Simulation summary

gaseous Cr(CO)4(OH2), name: aquatetracarbonylchromium
functional: ωB97M-V//ωB97X-D3(BJ)
remark: a ground state's spin is unsure
energy change of the cation on relaxation from the neutral geometry: -0.65 eV

gaseous Y(iPr-fmd)3, name: tris(N,N'-diisopropylformamidinato)yttrium
functional: ωB97M-V//ωB97X-D3(BJ)
energy change of the cation on relaxation from the neutral geometry: -0.41 eV